Q: What does PBE give for CoNiSi4 in R-3m, #166 (+1% (10-10) biaxial strain)?
A: The strain perpendicular to the (10-10) plane is -0.793 %.